Computed values

At the hybrid DFT (HSE06) level, monoclinic Tl3FeF6 (thallium iron fluoride) (#14) shows a calculated smallest direct gap of 4.00 eV and a calculated fundamental gap including spin–orbit effects of 3.96 eV. According to DFT (r2SCAN), Sr3Cu2Al7 (R-3m) has a mean atomic volume of 21 Å³ per atom. At the DFT (r2SCAN) level, hexagonal TiNiB4 (titanium nickel boride) (#191) shows a Ti 3d PDOS per atom integrated over occupied states of 2.9, a titanium 3d band centre (filled states only, Fermi level at zero) of -3.81 eV, a Ni 3d PDOS per atom integrated over occupied states of 8.7, a nickel 3d band centre (filled states only, Fermi level at zero) of -3.00 eV, a B 2p PDOS per atom integrated over occupied states of 2.6 and a boron 2p band centre (filled states only, Fermi level at zero) of -5.91 eV. At the DFT (r2SCAN) level, orthorhombic Pr7Ni2Si5 (praseodymium nickel silicide) (#62) shows a M_tot (excl. 4f) of 1.24 μB per formula unit, a magnetization μ₀M without 4f moments of 0.042 T and a percentage spin polarisation at E_F without 4f moments of 28. According to DFT (r2SCAN), La3YNi2 (C2/m) (remark: metallic, and in good metals electrons carry most of the heat) has a ratio of bulk to shear moduli (K/G) of 2.35, a longitudinal sound velocity of 2.94 km s⁻¹, a transverse elastic wave velocity v_t of 1.53 km s⁻¹, an average speed of sound of 1.72 km s⁻¹, a Debye temperature (Θ_D) of 169 K and a κ_min of 0.36 W/(m K). According to r2SCAN+rVV10 shifted to the HSE06 gap, triclinic MgH2P2O6·4H2O (#2) has a refractive index at 589 nm for light polarized at 33° to b of 1.53, a principal refractive index at 589 nm (axis inclined 61° to c) of 1.56 and a principal refractive index at 589 nm (axis inclined 34° to c) of 1.58. According to DFT (r2SCAN), MgAu5Te (P4/mmm) has an unscreened plasma frequency of 6.47 eV, a root-mean-square Fermi velocity of 9.34 ×10⁵ m/s, a ρ·λ of 12.1 ×10⁻¹⁶ Ω m², a smallest intraband plasma frequency of 6.11 eV, a max. plasma freq. of 7.14 eV and a product of bulk resistivity and mean free path (ρ_0λ) along the optimal axis of 10.4 ×10⁻¹⁶ Ω m². At the DFT (r2SCAN) level, CaSmCuO3Cl (P4/nmm) shows a C11 of 222 GPa, a C12 of 112 GPa, a C13 of 37.9 GPa, a C33 of 73.2 GPa, a C44 of 33.3 GPa and a C66 of 98.4 GPa. At the DFT (r2SCAN) level, Hf3ZrNb8 (R3m) shows a worst-axis ρ_0λ of 9.40 ×10⁻¹⁶ Ω m² and a spin polarisation of the current of -8 %. At the DFT (r2SCAN) level, hexagonal intermetallic LaCo2Al (#194) shows an Im ε_inter at ħω = 3 eV of 13 and an Im ε_inter at ħω = 5 eV of 5.9. According to r2SCAN+rVV10, triclinic C28H16Cu2FeN12 (#2) has an electron effective mass of 10.00 mₑ. According to DFT (r2SCAN), Ag2ZnAl (Pmm2) has an intensity reflection coefficient at 450 nm of 71 %, an intensity reflection coefficient at 550 nm of 75 %, an intensity reflection coefficient at 633 nm of 76 % and an intensity reflection coefficient at 650 nm of 76 %. At the DFT (r2SCAN) level, Ca2Au4ZnGa3 (P-4m2) shows a CIELAB lightness L* of 87, a redness (a*) of -1, a yellowness (b*) of 4 and a chroma C* of 4. According to DFT (r2SCAN), orthorhombic Ti2Pd8P (titanium palladium phosphide) (#71) has an electric field gradient V_zz at Ti of -2.78 ×10²¹ V/m², a titanium electric field gradient (EFG) asymmetry parameter of 0.46, a magnitude of C_Q(Ti) of 16.6 MHz, a highest pure quadrupole resonance frequency of titanium of 3.48 MHz, an electric field gradient V_zz at P of 4.91 ×10²¹ V/m² and a phosphorus electric field gradient (EFG) asymmetry parameter of 0.61. At the r2SCAN+U level, LiPbNpBr6 (P-31c) shows a convex hull distance ΔE_hull of 36 meV/atom and a ρ of 5.20 g/cm^3. At the DFT (r2SCAN) level, orthorhombic intermetallic La2Ni5Zn5 (#47) shows a Zn 3d PDOS per atom integrated over occupied states of 9.9 and a zinc 3d band centre (filled states only, Fermi level at zero) of -7.52 eV. According to DFT (r2SCAN), tetragonal intermetallic HfTiPdAu (#99) has a real permittivity ε′ at 633 nm of -0.81 and an imaginary part of the dielectric function at 633 nm of 19. According to DFT (r2SCAN), orthorhombic intermetallic MgCoGa4 (#51) has an unscreened Drude plasma energy of 4.06 eV, a lowest of the three principal unscreened plasma energies of 3.50 eV, a lowest bulk plasmon energy of 14.72 eV, a total solar absorptance of an opaque surface of 40 %, a visible transmittance T_vis at a film thickness of 10 nm of 12 % and a spectral width of the indefinite-permittivity range of 0.00 eV. At the r2SCAN+rVV10 level, Tl4OTe (P21/m) shows a density of states at the Fermi level with spin-orbit coupling of 0.02 per eV per atom. According to r2SCAN+U, triclinic Mg2MnAsO6 (#1) has a m_e* (2° from [001]) of 2.4 mₑ, an electron m* at 3° relative to the a axis of 7.7 mₑ and an electron effective mass m* along a direction tilted 3° from the reciprocal axis b* of 26 mₑ. According to DFT (r2SCAN), Sc3IrAl3Ge2 (P-62m) has an abs. cross section per particle volume (small sphere in water, 400–700 nm) of 9.8 μm²/μm³ and an abs. cross section per particle volume (small sphere in water, 700–1350 nm) of 3.5 μm²/μm³. At the DFT (r2SCAN) level, Ba2Pd4AgGa3 (P-4m2) shows a Ba 5p PDOS per atom integrated over occupied states of 5.9, a barium 5p band centre (filled states only, Fermi level at zero) of -13.45 eV, a Pd 4d PDOS per atom integrated over occupied states of 9.4, a palladium 4d band centre (filled states only, Fermi level at zero) of -3.03 eV, an Ag 4d PDOS per atom integrated over occupied states of 9.8 and a silver 4d band centre (filled states only, Fermi level at zero) of -4.81 eV. At the r2SCAN+U level, orthorhombic BaMoOF4 (#57) shows a Mo–O nearest-neighbor distance of 1.91 Å, a Mo–F nearest-neighbor distance of 2.00 Å and a Ba–F nearest-neighbor distance of 2.56 Å. At the r2SCAN+rVV10 level, orthorhombic Ba2BiCuS5 (barium bismuth copper sulfide) (#36) shows a Ba 5p PDOS per atom integrated over occupied states of 6.0, a barium 5p band centre (filled states only, Fermi level at zero) of -11.88 eV, a Bi 6s PDOS per atom integrated over occupied states of 1.9, a bismuth 6s band centre (filled states only, Fermi level at zero) of -9.91 eV, a Bi 6p PDOS per atom integrated over occupied states of 2.2 and a Cu 3d PDOS per atom integrated over occupied states of 9.4. At the r2SCAN+U level, orthorhombic Ag3MnF8 (silver manganese fluoride) (#21) (remark: elastically unstable) shows a ρ of 4.40 g/cm^3. According to r2SCAN+rVV10, monoclinic Ac4N2Se2S (#12) has an electron effective mass of 0.88 mₑ. At the DFT (r2SCAN) level, orthorhombic intermetallic FeRuIr4 (#47) shows a mean atomic volume of 14 Å³ per atom. At the DFT (r2SCAN) level, monoclinic Y6CO3N2 (#12) shows a N(E_F) of 0.19 per eV per atom. According to r2SCAN+rVV10, triclinic Ag(AsF6)2 (#2) has an electron effective mass of 13.00 mₑ. At the DFT (r2SCAN) level, trigonal SrSc2S3 (strontium scandium sulfide) (#164) shows a worst-axis ρ_0λ of 100 ×10⁻¹⁶ Ω m². At the DFT (r2SCAN) level, monoclinic Ba2Co2P2N (#12) shows a Ba 5d projected DOS at the Fermi level (states/eV per Ba atom) of 0.091, a Co 3d projected DOS at the Fermi level (states/eV per Co atom) of 0.32, a P 3p projected DOS at the Fermi level (states/eV per P atom) of 0.17 and a N 2p projected DOS at the Fermi level (states/eV per N atom) of 0.10. According to r2SCAN+U, YFeO3 (R-3c) has a ΔE_f of -2.8 eV atom⁻¹.